Computed values

* hexagonal MgTa2C in P6_3/mmc: DFT (r2SCAN) electrical resistivity at 300 K 32.7 μΩ cm
* orthorhombic ZnTaPt2 in Pmm2: DFT (r2SCAN) electrical resistivity at 300 K 30.6 μΩ cm
* hexagonal SrAl in P6_3/mmc: DFT (PBEsol) electrical resistivity at 300 K 38.6 μΩ cm
* rhombohedral ZnGeAs2 in R3m: DFT (r2SCAN) (remark: doubtful) electrical resistivity at 300 K 71.7 μΩ cm
* A15 Zr3Au: DFT (PBEsol) electrical resistivity at 300 K 46.5 μΩ cm
* hexagonal Ti2MoC2Si in P6_3mc: DFT (r2SCAN) electrical resistivity at 300 K 30.7 μΩ cm
* orthorhombic MgAgAl in Cmcm, lattice parameters set to MgCuAl values: DFT (PBEsol) (remark: doubtful: a control may not isolate what it is meant to, or may not be quite as described) electrical resistivity at 300 K 11.2 μΩ cm
* tetragonal Hf2Zr2O in P4/mmm: DFT (PBEsol) electrical resistivity at 300 K 18.4 μΩ cm
* monoclinic AlZn in Cm: DFT (r2SCAN) electrical resistivity at 300 K 4.3 μΩ cm
* hexagonal MoN in P6_3/mmc, 4.5 GPa: DFT (r2SCAN) electrical resistivity at 300 K 16.8 μΩ cm
* CaRuCuSi2 in I-4m2: DFT (PBEsol) electrical resistivity at 300 K 22.5 μΩ cm
* TiRhPdCu in Pmmm, on the lattice of ZrRhPdCu: DFT (PBEsol) electrical resistivity at 300 K 24.0 μΩ cm